{"compound": "HgO", "space_group": "P63mc", "method": "DFT (PBE)", "bulk modulus [GPa]": 73, "observed": "HgO (Pnma): bulk modulus = 44 GPa"}
{"compound": "AlInO3", "space_group": "R3c", "method": "DFT (PBEsol)", "bulk modulus [GPa]": 181}